Computed values

HSE06 on r2SCAN geometries run on amorphous InGaZnO₄ cooled from the melt at 3 K/ps, In atom (bonded to 5 O; 3.74 Å from the defect) at an O vacancy (charge +2; the missing O was bonded to 1 In, 1 Ga and 2 Zn; nearest metals Ga at 1.9 Å, In at 2.1 Å, Zn at 2.5 Å, Zn at 2.5 Å and In at 3.7 Å) (remark: such values missed their lab check, which had only other elements; a learned potential made the glass) finished: C_Q(¹¹⁵In) = -125 MHz